{"formula": "Au9Cu2Mn", "sg": "#123", "xc": "DFT-LDA", "density of electronic states g(E) within roughly 0.4 eV on either side of the Fermi level [states/eV per atom]": 0.388, "spin polarisation of the electronic states near the Fermi level [%]": -31.47, "maximum local spin moment [μB]": 3.845}